Simulation summary

- Pb2ZrTiO6 (P4mm), -1% biaxial strain in the (100) plane: HSEsol theoretical smallest direct gap 3.935 eV
- Cs₄ZnCl₆ (#229), 1.5 GPa: GGA-PBEsol lattice constant a 9.276 Å, density 3.369 g/cm³, mean distance to the nearest neighbour 2.784 Å, shortest distance from Cs to its first shell of neighbours 3.284 Å, longest distance from Cs to its first shell of neighbours 3.284 Å, change in volume -9.425 %
- Co₃NiCu₃Zn (#187): MACE-MPA-0 (machine-learned potential) elastic constant C44 45.42 GPa
- perovskite GdScO₃, (001) biaxial strain, ε∥ = +3%, ε⊥ = 0: MACE-MPA-0+D3(BJ) (machine-learned potential) energy relative to the unstrained cell 25.30 meV/atom, mean in-plane stress, positive in tension 10.14 GPa